Computed values

r²SCAN gives Pd3Be (Cmcm) (remark: not checked against measurements) a Pd-s fraction of the projected DOS at the Fermi energy of 20 %, a Pd p-state weight in the summed PDOS at EF of 3 %, a Pd d-orbital share of the PDOS at EF of 71 %, a Be-s fraction of the projected DOS at the Fermi energy of 5 % and a Be p-state weight in the summed PDOS at EF of 2 %.